{"formula": "V_O + 1H defect complex in low-density a-InGaZnO₄, ρ = 5.53 g cm⁻³", "case": "q = +1, d(H–Ga) = 1.72 Å, d(H–Zn) = 1.78 Å, d_min(H···O) = 2.64 Å", "xc": "r2SCAN", "remark": "a learned potential made the glass; this method's wavenumbers just missed their lab check", "harmonic ν_max of H [cm-1]": 1322, "Bader charge of the hydrogen atom [e]": -0.45}
{"formula": "surface-methylated a-SiO₂ mimicking SiOCH (per nm²: 2.8 Si-CH₃, 1.4 OH) with O-MoOCl₃* grafted by reaction of MoOCl₄ at O-H* (byproduct HCl)", "case": "H2 adsorbed, lateral cell area: 1.45 nm²", "xc": "optB88-vdW//r²SCAN+rVV10", "remark": "not checked against measurements; one patch of a glass that a learned potential made; the reference surface relaxed to a lower form; the slab may have a lower form", "molecular ΔE_ads (negative for binding) [eV]": -0.11}